[HSEsol+SOC] orthorhombic Cs2Li4PSb in Pmm2: volume = 27.4 Å³ per atom